According to r2SCAN+rVV10, a rearranged form of amorphous SiO2 with free OH, after adsorbing 2.8 HCl per nm² (1.45 nm² cell) (remark: a rebuilt layer, which a real surface needn't reach; one patch of a glass that a learned potential made) has a mean net atomic charge (Bader) after modification, surface Si with 1 added Cl neighbors of 3.29 e and a mean interatomic distance along intact Si–O back bonds in the modified surface, for surface Si binding 1 added Cl of 1.617 Å.